According to r²SCAN molecular dynamics, the recoil ejection of Al from the surface of clean RuAl(110) (kick along the outward normal to the Al atom, which has 6 Al-Ru and 4 Al-Al bonds to the surface and lies 0.01 Å below the highest atom, 1.00 nm² cell at 0 K) (remark: not checked against measurements; r2SCAN probably overstates the slab's magnetism) has an estimated residual outward kinetic energy of Al after escape, for a recoil energy of 7.821 eV of 0.65 eV and an estimated residual outward kinetic energy of Al after escape, for a recoil energy of 10.3 eV of 3.11 eV.